DFT results

cubic Sc2O3 (Ia-3), Mg on Sc's site, on the 24d site with 6 O neighbours at a mean 2.12 Å by r2SCAN -> Bader charge of the Mg atom (defect charge +1) 1.76 e, Bader charge of the Mg atom (defect charge -1) 1.76 e
MgCl2(10-14), top Mg atom (originally bonded to 5 Cl) carrying 2 Br (the surface has 2 Cl fewer), 1.56 nm² cell by r²SCAN+rVV10 -> Bader charge of the Mg atom 1.72 e, total Bader charge of the ligands -1.67 e, outward displacement of the Mg atom 0.05 Å, length of the Mg atom's shortest bond to the surface 2.45 Å, number of the Mg atom's remaining bonds to the surface 3
anatase (TiO$_2$), Mg-for-Ti substitution (Mg$_{Ti}$) by r2SCAN (remark: this charge state isn't settled) -> Bader charge of the Mg atom (defect charge +2) 1.76 e, Bader charge of the Mg atom (defect charge +1) 1.76 e, Bader charge of the Mg atom (defect charge -2) 1.76 e
cubic BAs, Mg at an interstitial site (Mg$_{i}$) by r2SCAN -> Bader charge of the Mg atom (defect charge +2) 1.65 e, Bader charge of the Mg atom (defect charge +1) 1.65 e
Al$_7$BN$_8$ (#8), Mg at an interstitial site (Mg$_{i}$), atomically ordered alloy by r2SCAN (remark: the guest may have taken a host atom's site; may be far off, from a poor partition) -> Bader charge of the Mg atom (defect charge +1) 1.70 e, Bader charge of the Mg atom (defect charge 0) 1.70 e
zircon (ZrSiO$_4$), Mg-for-Zr substitution (Mg$_{Zr}$) by r2SCAN -> Bader charge of the Mg atom (defect charge 0) 1.79 e, Bader charge of the Mg atom (defect charge -2) 1.80 e
ZrHfO$_4$ (#4), Mg-for-Zr substitution (Mg$_{Zr}$), atomically ordered alloy by r2SCAN -> Bader charge of the Mg atom (defect charge 0) 1.77 e, Bader charge of the Mg atom (defect charge -2) 1.78 e
ceria (CeO2) (Fm-3m), interstitial Mg by r2SCAN -> Bader charge of the Mg atom (defect charge +2) 1.73 e
Mg on Mo's site in free-standing monolayer 2H-MoTe2 by HSE06 (remark: such sites, shapes and spins missed their lab check) -> Bader charge of the Mg atom (charge -1) 1.62 e, distance from the Mg atom to its nearest neighbour, Te (charge -2) 2.84 Å, Bader charge of the Mg atom (charge -2) 1.62 e
In$_4$AsP$_3$ (#215), Mg at an interstitial site (Mg$_{i}$), atomically ordered alloy by r²SCAN+rVV10 -> Bader charge of the Mg atom (defect charge +2) 1.64 e
B-Nb$_2$O$_5$ (#15), Mg at an interstitial site (Mg$_{i}$) by r2SCAN -> Bader charge of the Mg atom (defect charge +2) 1.75 e
AlAs, Mg at an interstitial site (Mg$_{i}$) by r2SCAN (remark: the guest may have taken a host atom's site) -> Bader charge of the Mg atom (defect charge 0) 1.58 e
tetragonal PbTiO3 (P4mm), Mg on Ti's site by r2SCAN -> Bader charge of the Mg atom (defect charge -2) 1.75 e
2×2 In adatom structure of clean InN(0001), neutral Mg atom on In's site, surface cell area 1.30 nm² by r²SCAN+rVV10 (remark: the polar slab has an unscreened field) -> Bader charge of the Mg atom (in an adatom's place) 0.86 e, Bader charge of the Mg atom (in the top atomic layer (a threefold site)) 1.68 e, Bader charge of the Mg atom (in the third atomic layer) 1.70 e, Bader charge of the Mg atom (in the fifth atomic layer) 1.70 e
α-Si$_3$N$_4$, Mg-for-Si substitution (Mg$_{Si}$), at the 6c position, 4 × N at ⟨d⟩ = 1.73 Å by r2SCAN -> Bader charge of the Mg atom (defect charge -2) 1.70 e
greenockite (CdS), Mg-for-Cd substitution (Mg$_{Cd}$) by r²SCAN+rVV10 -> Bader charge of the Mg atom (defect charge 0) 1.68 e